Computed values

Si(100)-(2×1) with one Si–NH₂ and one Si–H per dimer and all Si–NH₂ sites along the same edge of the row, Mo(CO)6 adsorbed, lateral cell area: 1.18 nm² / r2SCAN+rVV10 / shortest adsorbate–surface O–Si distance (O of the adsorbate, Si of the surface) 3.03 angstrom